Mn2TiSi4O12 (space group P-1)
functional: r²SCAN+U+rVV10
density: 3.33 g/cm³
energy above competing phases: 64 meV/atom

Sr3Fe2TiO8 (space group P4/mmm)
functional: r²SCAN+U
calculated band gap: 1.98 eV

HgAl8B14 (space group P-6m2)
functional: DFT-r2SCAN
net moment: 0.00 μB per atom

BaCaAgIO6 (space group Pc), (10-1) surface
functional: DFT-r2SCAN
remark: perhaps lowered by a distortion
surface energy: 0.66 J/m²

LiMgCd2ZnAlS6 (space group P1)
functional: DFT-HSE06
calculated least direct gap: 3.39 eV

TlAgCd2Se4 (100) (space group I-4)
functional: DFT-r2SCAN
remark: perhaps lowered by a distortion
surface energy: 0.37 J/m²

rock-salt MgS (space group Fm-3m), N on S's site
functional: the study of a defect (r²SCAN, against HSE06's band edges)
defect's formation energy in mid-gap, under the growth that favours it: 1.08 eV

NaMgPd3Pt3AlSi3 (space group Cm)
functional: DFT-r2SCAN
volume: 16.6 Å³ per atom